DFT-PBEsol predicts that InGaN2 [P-4m2] (remark: doubtful: it includes the strain energy of another functional's geometry) has a formation energy referenced to the F-43m phases of GaN and InN of 46.12 meV atom⁻¹.